Calculated properties

At the r2SCAN+rVV10 level, LaMg$_2$Bi$_3$ (#26) shows an EFG V$_{zz}$ (La) of 5.94 ×10²¹ V/m², an electric field gradient asymmetry η at the lanthanum nucleus of 0.37, an absolute value of the nuclear quadrupole coupling constant of lanthanum of 29.6 MHz and a La NQR frequency ν$_{NQR}$ (highest line) of 6.25 MHz. According to r2SCAN, Zr$_3$Fe$_4$Si$_4$ (#71) has a volume scaling exponent of the magnetic moment of 1.52 and a bulk modulus of elasticity of 151 GPa. At the r2SCAN level, NbAuB (#63) shows an ε$_2$ at 3 eV excluding the intraband (Drude) term of 16 and an ε$_2$ at 5 eV excluding the intraband (Drude) term of 8.9. According to r2SCAN, CaAu12In6 (R-3) has a ⟨V$_{Bader}$⟩(Ca) of 13.3 Å^3, a ⟨V$_{Bader}$⟩(Au) of 22.6 Å^3 and a ⟨V$_{Bader}$⟩(In) of 17.4 Å^3. At the r2SCAN+rVV10 level, RbPuH$_2$Cl$_8$ (#2) shows a convex hull distance ΔE$_{hull}$ of 45 meV atom⁻¹, an atomisation energy per atom of 3.13 eV atom⁻¹, a density of 3.06 g/cm³ and a ΔH$_f$ (incl. SOC) of -1.516 eV atom⁻¹. At the r2SCAN level, La$_2$Zn$_5$Ga$_3$ (#72) shows a lanthanum 5d occupation number per atom of 2.5, a La 5d-band center vs. E$_F$ (occupied states) of -2.12 eV, a lanthanum 4f occupation number per atom of 0.2, a La 4f-band center vs. E$_F$ (occupied states) of -1.54 eV, a zinc 3d occupation number per atom of 9.9 and a Zn 3d-band center vs. E$_F$ (occupied states) of -7.41 eV. At the r2SCAN level, PtAlTeO$_6$ (#102) shows a bulk resistivity times mean free path along the axis where the product is largest of 116 ×10⁻¹⁶ Ω m². According to r2SCAN, Pd$_2$Zn$_2$In (#127) has an average Bader charge of Pd of -0.55 e, an average Bader charge of Zn of 0.32 e and an average Bader charge of In of 0.45 e.